Simulation summary

| crystal | system | functional | average Al–Al bond distance to the substrate before the kick [Å] | initial Al-Br bond length within the group [Å] | group Bader charge q_Bader before recoil [e] | atoms-in-molecules (AIM) charge on the kicked Al before the impulse [e] | average Bader charge on the bonded Al neighbours prior to recoil [e] |
|---|---|---|---|---|---|---|---|
| initially clean Al(111) surface with Br at a coverage of 3.6 × 10¹⁴ cm⁻² | recoil ejection of AlBr from the surface, T = 0 K, supercell area 0.83 nm², outward normal recoil of the whole AlBr species, with its Al atom 2.35 Å deeper than the topmost atom and 6 Al–Al bonds to the surface | r2SCAN meta-GGA | 2.84 | 2.35 | 0.02 | 0.79 | 0.05 |